Calculated properties

Within GGA-PBEsol, the (112̄0) facet of rhombohedral silver orthotellurate [R3̄] (5.1 Å film) is found to have a surface energy of 0.52 J/m^2.
Within HISS, the (110) facet of tetragonal CoCu₂Al₂ [I4mm] (4.2 Å film) is found to have an electronic density of states near the Fermi level (within about 0.2 eV) of 0.244 states/eV per atom, a spin polarization ratio near the Fermi energy of 4.64 % and a largest local magnetic moment (spin contribution) of 1.877 μB.